Ag (Fm-3m), interstitial H at the intrinsic stacking fault on (111) by PBEsol on rescaled r2SCAN geometries (VASP) (remark: not checked against measurements) => segregation energy (on the lowest site in the fault, negative if bound) -0.027 eV